Formula; Case; Functional; Minimum bond length from adsorbed-species aluminum to surface nickel [angstrom]; Shortest Al_ads–Al_surf distance [angstrom]; Minimum bond length from adsorbed-species hydrogen to surface nickel [angstrom]; d(Al–C) in the adsorbate [angstrom]; d(C–H) in the adsorbate [angstrom]; d(Al–H) in the adsorbate [angstrom]
AlH(CH3) on Al/Ni-terminated NiAl(110) in the presence of preadsorbed PF3 (3.2 × 10¹⁴ cm⁻²); 0.94 nm² cell; rev-vdW-DF2; 2.33; 2.85; 1.56; 1.95; 1.10; 1.83